DFT results

compound & symmetry & system & theory & result \\
\hline
ordered Cd$_{0.5}$Hg$_{0.5}$S$_{0.5}$Te$_{0.5}$ & No. 8 & - & PBEsol & lowest optical-branch frequency at the BZ center (negative for an imaginary mode) 21.48 cm⁻¹ \\
B2 CoAl & No. 221 & [001]–[110] shear strain: +1.5% & r2SCAN & lowest optical-branch frequency at the BZ center (negative for an imaginary mode) 337.4 cm⁻¹ \\
Cu$_{3}$In$_{3}$SeS$_{5}$ & No. 157 & - & PBEsol & lowest optical-branch frequency at the BZ center (negative for an imaginary mode) 39.48 cm⁻¹ \\
In6As5Sb & P3m1 & - & r2SCAN & lowest optical-branch frequency at the BZ center (negative for an imaginary mode) 25.98 cm⁻¹; average κ$_{L}$ at 300 K 13.52 W m⁻¹ K⁻¹; basal-plane (⊥ c) lattice thermal conductivity at T = 300 K 14.73 W m⁻¹ K⁻¹; average κ$_{L}$ at 300 K (isotopically pure) 13.55 W m⁻¹ K⁻¹ \\